With SevenNet-0 (machine-learned potential), we obtain for Y3ZnN (P4/mmm) a lowest Γ-point phonon frequency excluding acoustic modes (imaginary reported as negative) of 56.24 1/cm.